Simulation summary

Calculations on trigonal PbRe2O8 (space group P-3m1) with HSE06 yield a mean intralayer hole effective mass with the HSE06 hybrid functional of 1.97 m_0.
With HSE06, we obtain for monoclinic GeSeS (space group P21/c) (carriers: holes) a mean intralayer hole effective mass with the HSE06 hybrid functional of 2.52 m_0.
Calculations on tetragonal NaSH (space group P4/nmm) with HSE06 yield a mean intralayer hole effective mass with the HSE06 hybrid functional of 1.14 m_0.